With r²SCAN, we obtain for a Ru_{W}× center in W2RuB2 [P4/mbm, tetragonal] (30-atom cell) a density of states N(E) averaged over approximately EF ± 0.4 eV of 0.491 states/eV per atom.
With HSE06, we obtain for a Na_{Ti} center in Ti2C [I4_1/amd, tetragonal] (1 in 16) a density of states N(E) averaged over approximately EF ± 0.4 eV of 0.407 states/eV per atom.